Within transition-state theory on HSE06-D3(BJ)//r²SCAN+rVV10, the reaction O-H* + Ru(EtCp)(dmpd) → O-Ru(EtCp)* + Hdmpd (Ru(EtCp)(dmpd) = (2,4-dimethylpentadienyl)(ethylcyclopentadienyl)ruthenium) at a full inhibitor layer of trimethoxy(propyl)silane (bound by Si(nPr)(OMe)3 + H* → SiC5H13O2* + CH4O; 2.8 per nm²) on amorphous SiO2 with 4.1 OH per nm² (1.45 nm² cell, gas at 10 Pa) (remark: not checked against measurements; from a constrained structure, not a true saddle; one patch of a glass that a learned potential made; the slab has a lower form; with estimated vibrations) is found to have a Arrhenius activation energy of the reaction from the adsorbed state (250 °C) of 4.32 eV, a log10 of the rate constant of the reaction from the adsorbed state in s⁻¹ (250 °C) of -28.3 and a log10 of the reaction probability per collision (250 °C) of -41.8.